DFT results

transition-state theory on rev-vdW-DF2//r2SCAN+rVV10 run on a-Al2O3 (7.2 OH/nm²), reaction Si(nBu)(OH)3 → C4H11O3Si* + H* (by O-H scission; Si(nBu)(OH)3 = butyltrihydroxysilane), surface cell area 1.11 nm², p = 10 Pa (remark: this method missed its lab check on sticking probabilities; crowded by its periodic images; one patch of a glass that a learned potential made; the slab has a lower form) finished: log10 of the rate constant of the reaction from the adsorbed state in s⁻¹ (250 °C) = 9.0
transition-state theory on HSE06-D3(BJ)//r2SCAN+rVV10 run on a-HfO2 (6.7 OH/nm²), reaction [C6H5S]* + Hf(NMe2)4 → NMe2* + [C6H5S]Hf(NMe2)3 (Hf(NMe2)4 = tetrakis(dimethylamido)hafnium) at a full inhibitor layer of benzenethiol (bound by PhSH + OH* → C6H5S* + H2O; 4.2 per nm²), surface cell area 1.19 nm², p = 10 Pa (remark: not checked against measurements; from a constrained structure, not a true saddle; one patch of a glass that a learned potential made; with estimated vibrations) finished: log10 of the rate constant of the reaction from the adsorbed state in s⁻¹ (250 °C) = -17.0
transition-state theory on rev-vdW-DF2//r2SCAN+rVV10 run on clean (0001) facet of Ru, reaction Ru(chd)(CO)3 → Ru(chd)(CO)2* + CO* (Ru(chd)(CO)3 = tricarbonyl(1,3-cyclohexadiene)ruthenium) at a full inhibitor layer of butanethiol (bound by BuSH → C4H9S* + ½ H2; 5.7 per nm²), less one molecule per cell,, surface cell area 1.57 nm², p = 10 Pa (remark: not checked against measurements; from a constrained structure, not a true saddle; other bonds change too; the inhibitors move aside, over an unknown barrier; the top may be a constrained point on the way into the layer; with estimated vibrations) finished: log10 of the rate constant of the reaction from the adsorbed state in s⁻¹ (250 °C) = -4.7
transition-state theory on rev-vdW-DF2//r2SCAN+rVV10 run on TiN (100), bare, reaction Hacac → C5H7O2* + H* (by C-H scission, with the H going to the surface's N; Hacac = acetylacetone (enol)), surface cell area 1.16 nm², p = 10 Pa (remark: this method missed its lab check on sticking probabilities; with estimated vibrations) finished: log10 of the rate constant of the reaction from the adsorbed state in s⁻¹ (250 °C) = 2.7
transition-state theory on optB88-vdW//r2SCAN+rVV10 run on clean (111) facet of Cu, reaction HfCp2Me2 → HfC11H13* + CH3* (HfCp2Me2 = bis(cyclopentadienyl)dimethylhafnium), surface cell area 0.88 nm², p = 10 Pa (remark: r2SCAN+rVV10 missed its lab check on sticking probabilities; from a constrained structure, not a true saddle; with estimated vibrations) finished: log10 of the rate constant of the reaction from the adsorbed state in s⁻¹ (250 °C) = 3.6
transition-state theory on rev-vdW-DF2//r2SCAN+rVV10 run on clean (110) facet of W, reaction MoO2Cl2 → MoO2Cl2* (between the inhibitors) at a full inhibitor layer of acetylacetone (enol) (bound by Hacac → C5H7O2* + ½ H2; 2.7 per nm²), surface cell area 1.48 nm², p = 10 Pa (remark: not checked against measurements; from a constrained structure, not a true saddle; the top may be a constrained point on the way into the layer; with estimated vibrations) finished: log10 of the rate constant of the reaction from the adsorbed state in s⁻¹ (400 °C) = 8.0
transition-state theory on optB88-vdW//r2SCAN+rVV10 run on amorphous Si3N4 surface with 4.3 NH2 nm⁻² and 4.3 NH nm⁻², reaction N-H* + HfCl4 → N-HfCl3* + HCl at a full inhibitor layer of butyltrihydroxysilane (bound by Si(nBu)(OH)3 + NH2* → SiC4H11O3* + NH3; 3.4 per nm²), less one molecule per cell,, surface cell area 1.16 nm², p = 10 Pa (remark: not checked against measurements; an unconfirmed saddle; its edge-sharing tetrahedra may be unusually reactive; one patch of a glass that a learned potential made; the reference layer relaxed to a lower form; the slab has a lower form; with estimated vibrations) finished: log10 of the rate constant of the reaction from the adsorbed state in s⁻¹ (250 °C) = -3.3
transition-state theory on optB88-vdW//r2SCAN+rVV10 run on a-SiO2 (4.1 OH/nm²), reaction [C2H3O2]* + HfCpCl3 → Cl* + [C2H3O2]Hf(C5H5)Cl2 (HfCpCl3 = trichloro(cyclopentadienyl)hafnium) at a full inhibitor layer of acetic acid (bound by AcOH + OH* → C2H3O2* + H2O; 3.4 per nm²), less one molecule per cell,, surface cell area 1.45 nm², p = 10 Pa (remark: not checked against measurements; an unconfirmed saddle; one patch of a glass that a learned potential made; the slab has a lower form; with estimated vibrations) finished: log10 of the rate constant of the reaction from the adsorbed state in s⁻¹ (250 °C) = 3.2
transition-state theory on rev-vdW-DF2//r2SCAN+rVV10 run on clean (0001) facet of Co, reaction Ru(tmm)(CO)3 → Ru(tmm)(CO)2* + CO* (Ru(tmm)(CO)3 = tricarbonyl(trimethylenemethane)ruthenium) at a full inhibitor layer of butanethiol (bound by BuSH → C4H9S* + ½ H2; 6.1 per nm²), surface cell area 1.47 nm², p = 10 Pa (remark: not checked against measurements; from a constrained structure, not a true saddle; other bonds change too; the inhibitors move aside, over an unknown barrier; the top may be a constrained point on the way into the layer; with estimated vibrations) finished: log10 of the rate constant of the reaction from the adsorbed state in s⁻¹ (250 °C) = -52.9
transition-state theory on HSE06-D3(BJ)//r2SCAN+rVV10 run on hydroxylated monoclinic ZrO2(-111), with 4.5 bridging OH per nm², reaction SiMe3(NMe2) → SiMe3* + NMe2* (SiMe3(NMe2) = (dimethylamino)trimethylsilane), 1.33 nm² cell, gas at 10 Pa (remark: r2SCAN+rVV10 missed its lab check on sticking probabilities; includes a rearrangement of the surface; the saddle may be that of another motion; with estimated vibrations) finished: log10 of the rate constant of the reaction from the adsorbed state in s⁻¹ (250 °C) = -0.8
transition-state theory on HSE06-D3(BJ)//r2SCAN+rVV10 run on H-capped silicon (100)-(2×1) surface, one H on each atom of the dimers, reaction Si-H* + MoO2Br2 → Si-(MoO2Br2·H)*, surface cell area 1.18 nm², p = 10 Pa (remark: r2SCAN+rVV10 missed its lab check on sticking probabilities; with estimated vibrations) finished: log10 of the rate constant of the reaction from the adsorbed state in s⁻¹ (250 °C) = 4.2
transition-state theory on optB88-vdW//r2SCAN+rVV10 run on amorphous Si2N2O (1.7 NH2/nm², 3.4 OH/nm², 3.4 NH/nm²), reaction N-H* + MoOCl4 → N-MoOCl3* + HCl, surface cell area 1.18 nm², p = 10 Pa (remark: r2SCAN+rVV10 missed its lab check on sticking probabilities; a lower path may exist; its edge-sharing tetrahedra may be unusually reactive; one patch of a glass that a learned potential made; other bonds change too; the slab has a lower form; with estimated vibrations) finished: log10 of the rate constant of the reaction from the adsorbed state in s⁻¹ (250 °C) = 3.6